Simulation summary

Crystal	Symmetry	Method	Remark	Result
ScFeF₆	R3̄	r2SCAN+rVV10	-	directional harmonic mean hole mass ⟨1/mh*⟩⁻¹ 2.310 m0; maximum local spin moment 4.195 Bohr magnetons
BaFrF₃	R3c	DFT-PBEsol	doubtful	directional harmonic mean hole mass ⟨1/mh*⟩⁻¹ 1.768 m0
K2SnSeTe	P21/m	rev-vdW-DF2	-	directional harmonic mean hole mass ⟨1/mh*⟩⁻¹ 0.421 m0
SnBePAs	I2₁2₁2₁	LMBJ	-	directional harmonic mean hole mass ⟨1/mh*⟩⁻¹ 0.241 m0